Calculated properties

crystal  space group  case  functional  remark  result
HfRhSn  #190  r2SCAN-relaxed structure  LAK + Boltzmann transport with a constant mean free path  not checked against measurements  three-axis average of the transverse orbital MR at a field-mean free path product of 100 T nm 1.1 %; three-axis average of the transverse orbital MR at a field-mean free path product of 1000 T nm 46 %; orbital LMR at B × MFP = 100 T nm (mean of three axes) 0.66 %; orbital LMR at B × MFP = 1000 T nm (mean of three axes) 28 %
wurtzite BeO  P63mc  N on O's site  hybrid DFT (HSE06)  the host's gap may be too narrow; not checked against measurements  (0/-) level relative to the valence band maximum 2.68 eV; (0/-) level's depth below the conduction band minimum 6.88 eV
CH3C(CH3)NC(CH3)(O)O(ads) on Cu(111)  -  -  rev-vdW-DF2  -  q_Bader(ads) -1.11 e; ΔWF on adsorption, 0.9 nm² per adsorbate -0.72 eV; ω_max of the adsorbate (harmonic) 3080 cm⁻¹
Si  Fd-3m  Pb on Si's site at the Frank partial of interstitial type, Burgers vector 1/3⟨111⟩, line along ⟨110⟩, fault plane (111), core structure: 5/7 ring, with every atom fourfold, one defect per 15.4 Å of line  HSE06 on r2SCAN geometries  the same calculation in r2SCAN missed its lab check  segregation energy to the dislocation with E_F at VBM + 0.19 eV, sign chosen so that positive means attraction 0.86 eV; segregation energy to the dislocation with E_F at VBM + 0.8 eV, sign chosen so that positive means attraction 0.86 eV
bare TiN(100)  -  reaction [C2H5O]* + Mo(NtBu)2(NMe2)2 → NMe2* + [C2H5O]Mo(NtBu)2(NMe2) (Mo(NtBu)2(NMe2)2 = bis(tert-butylimido)bis(dimethylamido)molybdenum) at a full inhibitor layer of ethanol (bound by EtOH → C2H5O* + ½ H2; 6.7 per nm²), less one molecule per cell,, 1.78 nm² cell  r2SCAN+rVV10  not checked against measurements; from a constrained structure, not a true saddle  ΔE_TS (vs. separated reactants) 1.89 eV; E_a from the adsorbed state 2.60 eV
magnesium aluminium oxide spinel  -  Ge dopant on an Al site  DD-RSH-CAM  this method missed its lab check  most positive thermodynamically stable charge state 1 e; lowest thermodynamically stable charge state -1 e
Σ67 (337)[1-10] symmetric tilt grain boundary in fluorite CoSi2  -  -  PBEsol + Landauer transport  the same calculation in r2SCAN missed its lab check on pure metals' clean boundaries; a lower structure may exist; may depend on the cell's size; the boundary changed form in its last relaxation  RA product 1.38 fΩ m²; average reflection probability R 53.0 %; G/A (Landauer) 0.3831 ×10¹⁵ S/m²
the gas-phase reaction Ga(NEtMe)3 → GaH(NEtMe)2 + MeN=CHMe  -  -  transition-state theory on ωB97M(2)//PBE0-D3(BJ)  not checked against measurements  decadic logarithm of k∞ in s⁻¹ at a temperature of 200 °C -5.7; decadic logarithm of k∞ in s⁻¹ at a temperature of 300 °C -2.5; decadic logarithm of k∞ in s⁻¹ at a temperature of 400 °C -0.2
non-crystalline Zn2SiO4  -  reaction Zn-O + H2O → Zn-OH + H-O of one molecule with one Zn-O bond, at one 1.93 Å bond picked for a low transition state, with the attacked Zn bonded to 4 O, and the leaving O to 1 Si and 2 Zn at angles of 107° and 117° to the bond, before the molecule comes  r2SCAN+rVV10  a learned potential made the glass  Bader charge on Zn at the site of attack 1.31 e; Bader charge on the leaving O atom -1.47 e
gaseous PtBr4  -  name: platinum tetrabromide  ωB97M-V//ωB97X-D3(BJ)  a ground state's spin is unsure  spin multiplicity of the lowest electronic state 3
low-cristobalite SiO2(101) (single-silanol coverage: 4.9 nm⁻²)  -  band of the Si-O stretch of O bonded to Ru and Si (mixed with the motion of the slab's own bonds; one mode per cell) at the reacting site after the step O-H* + RuCp2 → O-Ru(C5H5)* + CpH, 1.6 nm² surface cell  DFT (PBEsol)  not checked against measurements; the product may have lower forms; rough, from few k-points  integrated IR absorption intensity per cell, summed over both in-plane polarisations 46 km/mol
interstitial hydrogen in amorphous indium gallium zinc oxide (In:Ga:Zn = 4:1:1)  -  -  DFT (r2SCAN)  a learned potential made the glass; not checked against measurements; the RPA puts such levels lower in energy; some of its traps are shallow in r2SCAN, and may ionise in a larger cell  inter-sample standard deviation of the +1/-1 thermodynamic charge transition level, between the lowest-energy sites of each charge state 0.13 eV
WOF4 + SiH2Cl2 → WOClF3 + SiH2ClF (gas-phase ligand exchange)  -  -  transition-state theory with Eckart tunneling on ωB97M-V//ωB97X-D3(BJ)  not checked against measurements; part of the path wasn't followed, so the barrier may be higher  log10 k_HPL at 100 °C (k in cm³/molecule/s) -21.6; log10 k_HPL at 200 °C (k in cm³/molecule/s) -20.1; log10 k_HPL at 300 °C (k in cm³/molecule/s) -19.1; log10 k_HPL at 400 °C (k in cm³/molecule/s) -18.4
amorphous InGaZnO4 (cooled at 3 K/ps)  -  Ga atom (bonded to 4 O; 3.54 Å from the defect) at interstitial H (charge -1; as a hydroxyl; nearest metals Ga at 2.4 Å, Ga at 2.5 Å, Zn at 2.5 Å, Ga at 2.6 Å and In at 2.7 Å)  HSE06 on r2SCAN geometries  such values missed their lab check; a learned potential made the glass; metals trap two of the electrons, and in HSE06 such forms are almost never as stable as charge +1; includes a lasting rearrangement of the glass; the sign means little, as η is near 1  C_Q (e²qQ/h) of ⁷¹Ga 10.6 MHz
wurtzite zinc monoxide  #186  vacancy–H defect pair (V_O–H_i), net magnetization 1 μB (q = +2), 0 μB (q = +1), metastable geometry for q = +1  hybrid DFT (HSE06)  one charge is never the lowest (negative U); the pair isn't bound at some charges; such values missed their lab check  structural relaxation energy of the q = +2 state from the atomic positions of the q = +1 state 1.05 eV; Huang–Rhys factor for lattice relaxation after the charge-state change +1 → +2, evaluated in charge state +2 64; energy of the effective phonon mode at charge +2, 1D configuration coordinate for the +2/+1 transition 14 meV; structural relaxation energy of the q = +1 state from the atomic positions of the q = +2 state 1.12 eV; Huang–Rhys factor for lattice relaxation after the charge-state change +2 → +1, evaluated in charge state +1 53; energy of the effective phonon mode at charge +1, 1D configuration coordinate for the +2/+1 transition 18 meV
dinickel boride  #140  r2SCAN-relaxed structure  r2SCAN + Boltzmann transport with a constant mean free path  not checked against measurements  three-axis average of the transverse orbital MR at a field-mean free path product of 100 T nm 0.61 %; three-axis average of the transverse orbital MR at a field-mean free path product of 1000 T nm 20 %; orbital LMR at B × MFP = 100 T nm (mean of three axes) 0.22 %; orbital LMR at B × MFP = 1000 T nm (mean of three axes) 8.1 %
isolated neutral Ca–In atom pair  -  lowest-energy spin-unrestricted solution found  scalar-relativistic MP2  unlike r2SCAN's  number of spin-up minus spin-down electrons with the atoms 0.5 Å apart 1; number of spin-up minus spin-down electrons with the atoms 1 Å apart 1; number of spin-up minus spin-down electrons with the atoms 1.1 Å apart 1; number of spin-up minus spin-down electrons with the atoms 1.2 Å apart 1; number of spin-up minus spin-down electrons with the atoms 1.4 Å apart 3
AuAl2  Fm-3m  interstitial Al  DFT (r2SCAN)  this method missed its lab check on diffusion in compounds  migration energy barrier 1.24 eV; diffusion activation energy Q, E_f + E_m, stoichiometric composition at 300 °C 2.74 eV
polar orthorhombic (Pca21) ZrO2 with Ga on 6.25% of the cation sites and F on 3.12% of the anion sites  -  stress-free, one quasi-random Zr30Ga2O62F2 cell, uniform polarization reversal through the tetragonal structure  r2SCAN+rVV10  not checked against measurements  activation barrier for ferroelectric switching 36.7 meV per formula unit; ΔE between final and initial polarization states, E_final − E_initial, with dopants kept on their original sites 24.8 meV per formula unit; P_s = ΔP/2 along the c axis 44.9 μC cm⁻²
sapphire (aluminum(III) oxide)  -  Be dopant on an Al site, charge state +3, off-center Be, free-carrier scattering neglected, defect concentration 1×10²⁰ cm⁻³, directionally averaged  PBEsol (partly with r2SCAN force constants) + T-matrix and Boltzmann transport  the same calculation in r2SCAN missed its lab check on dopants that give free carriers; the defect's scattering is probably a little low  drop in κ_lat at T = 300 K 27 %; 300 K thermal resistivity rise due to defects 9.9 m K/kW
a-In–Ga–Zn–O with cation ratio In:Ga:Zn = 5:1:6  -  In atom (bonded to 5 O at 2.12 to 2.18 Å), defect-free quenched configuration #3  HSE06 on r2SCAN geometries  such values missed their lab check, which had only other elements; a learned potential made the glass  ¹¹⁵In quadrupolar coupling constant C_Q -174 MHz
the gas-phase dissociative ionization e⁻ + Os(OH) → Os + OH⁺ + 2 e⁻  -  -  r2SCAN-D4//ωB97X-D3(BJ)  not checked against measurements; includes a large, rough spin-orbit shift  reaction threshold energy from thermochemistry at 0 K 17.00 eV
ZnH⁺ + NH2⁻ channel in the electron-impact ion-pair dissociation of gas-phase ZnH(NH2)  -  -  r2SCAN-D4//ωB97X-D3(BJ)  not checked against measurements  reaction threshold energy from thermochemistry at 0 K 11.01 eV
the gas-phase dissociative ionization e⁻ + SnHI3 → SnHI2 + I⁺ + 2 e⁻  -  -  r2SCAN-D4//ωB97X-D3(BJ)  not checked against measurements  reaction threshold energy from thermochemistry at 0 K 12.77 eV
COOH adsorbed on Mo(110) with an F precoverage of 7.1 nm⁻²  -  supercell area of 1.12 nm²  rev-vdW-DF2  -  q_Bader(ads) -0.82 e; adsorption-induced work function change -0.12 eV; ω_max of the adsorbate (harmonic) 3529 cm⁻¹
clean (110) surface of tungsten  -  reaction Hf(MeCp)2Me2 → HfC13H15* + H* + H* + CH3* (in which further bonds part too; Hf(MeCp)2Me2 = dimethylbis(methylcyclopentadienyl)hafnium), 1.13 nm² surface unit cell, gas-phase pressure of 10 Pa  transition-state theory on r2SCAN+rVV10  this method missed its lab check on sticking probabilities; a higher saddle may lie on the way; crowded by its periodic images; other bonds change too; the adsorbed molecule has a nearly broken bond; with estimated vibrations  log10(net TOF / s⁻¹) at 150 °C, without competing reactions 4.1; log10(net TOF / s⁻¹) at 250 °C, without competing reactions 4.1; log10(net TOF / s⁻¹) at 350 °C, without competing reactions 4.0; log10(net TOF / s⁻¹) at 450 °C, without competing reactions 4.0
w-CoO(0001) with a bridging OH density of 5.7 × 10¹⁴ cm⁻² (Co native oxide model)  -  H2O adsorbed on a full inhibitor layer of aniline (bound by aniline + OH* → C6H6N* + H2O; 3.6 per nm²), 1.40 nm² surface unit cell, gas-phase pressure of 10 Pa  transition-state theory on optB88-vdW//r2SCAN+rVV10  r2SCAN+rVV10 missed its lab check on layers' densities and losses; includes a rearrangement of the surface; this method nearly closes the oxide's gap  log10 of the fractional coverage of physisorbed or chemisorbed intact molecules in equilibrium with the gas at 250 °C, not counting reactions -5.4
the aqueous cleavage of the Si-N bond of SiH(NH2)2-NHSiH3 (a cluster model of hydrogen-rich nitride or polysilazane) by HF  -  3 further explicit waters, etchant at 1 mol/L, associative path  LC-ωPBE-D3(BJ)/SMD//B3LYP-D4  this method missed its lab check; in ωB97M-V/SMD it lies below a neighboring minimum, so is no barrier from that side  relative free energy of the second transition structure (H transfer) at 25 °C, with the sum of the isolated reactants set to zero -13.0 kJ/mol; ΔG_TS4 relative to the sum of the isolated reactants (H transfer, T = 25 °C) -37.5 kJ/mol
clean InN (11-20) facet  -  reaction Ga (adatom) + In (top layer) → Ga (top layer) + In (adatom) (an adatom's exchange into the top layer), 1.40 nm² supercell  rev-vdW-DF2//r2SCAN+rVV10  not checked against measurements  activation barrier from an intermediate 1.06 eV; reverse activation energy 2.16 eV; ΔE‡_overall, largest rise from any state to a subsequent one 1.10 eV
anatase (titanium(IV) oxide)  -  interstitial Ar  hybrid DFT (HSE06)  the guest may have taken a host atom's site  nearest-neighbour Ar–Ti distance, charge state +2 2.41 Å
the gas-phase dissociative electron attachment e⁻ + GeMe3(OCH2CF3) → GeMe3⁻ + OCH2CF3  -  -  PBE0-D3(BJ)//ωB97X-D3(BJ)  not checked against measurements  reaction threshold energy from thermochemistry at 0 K 2.87 eV
baddeleyite-type hafnium(IV) oxide  -  vacancy–H defect pair (V_Hf–H_i), in the q = -1 charge state  DFT (r2SCAN)  such values missed their lab check  initial-state O 1s core-level shift ΔE_B with respect to the perfect crystal for the atom at 1.5 Å from the defect centre 0.56 eV; initial-state O 1s core-level shift ΔE_B with respect to the perfect crystal for the atom at 2.1 Å from the defect centre -0.94 eV; initial-state ΔE_B(O 1s), defective minus perfect crystal, for a single atom 2.2 Å from the defect centre (lower signed value of 2 site types there) 1.33 eV; initial-state O 1s core-level binding energy shift relative to the pristine crystal for an atom 2.2 Å from the defect center (higher value of 2 inequivalent site types at that distance) 1.84 eV; initial-state O 1s core-level shift ΔE_B with respect to the perfect crystal for the atom at 2.4 Å from the defect centre -0.80 eV; initial-state O 1s core-level shift ΔE_B with respect to the perfect crystal for the atom at 2.8 Å from the defect centre -0.66 eV